Simulation summary

EV93 run on K2CdThTe4 (space group P2/m, No. 10) finished: computed bandgap energy = 1.28 eV
PBEsol run on Eu2Rh4AsP3 (space group Amm2) finished: formation energy = -1.04 eV per atom